optB86b-vdW on r2SCAN geometries predicts that Ru diffusion by exchange with a vacancy in Ta2C [No. 164] (on the Ta sublattice, in a pair with one Ta vacancy) (remark: not checked against measurements; a structure wasn't relaxed in its final electronic state; activation energies built on it missed their lab check) has an activation energy for migration within the (001) plane of 2.78 eV, an upper bound on the barrier to 3D long-range migration, Em of 3.38 eV and an E_saddle,max (solute hops) − E_min (solute–vacancy pair) of 2.78 eV.
ωB97M-V//ωB97X-D3(BJ) predicts that the gas-phase ion-pair formation e⁻ + AlMe3(NH3) → AlMe2(NH3)⁺ + CH3⁻ + e⁻ (remark: not checked against measurements) has a minimum energy thermochemically required for the reaction at 0 K of 8.48 eV.
binary-encounter-Bethe (BEB) theory on Hartree-Fock orbitals with an ωB97M-V threshold gives gaseous IrF3Cl (name: chlorotrifluoroiridium) (remark: not checked against measurements; Hartree-Fock's electronic state may differ from DFT's) a total electron-impact ionization cross section Q_ion(15 eV) of 0.332 Å², a total electron-impact ionization cross section Q_ion(20 eV) of 1.60 Å², a total electron-impact ionization cross section Q_ion(30 eV) of 4.58 Å², a total electron-impact ionization cross section Q_ion(50 eV) of 7.71 Å², a total electron-impact ionization cross section Q_ion(70 eV) of 8.89 Å² and a total electron-impact ionization cross section Q_ion(100 eV) of 9.34 Å².
r2SCAN-D4//ωB97X-D3(BJ) predicts that the product complex for the gas-phase abstraction reaction TiBr4 + H → TiBr3 + HBr (in the doublet electronic state) (remark: not checked against measurements) has a 298 K enthalpy referenced to the isolated reactants of -57.2 kJ mol⁻¹.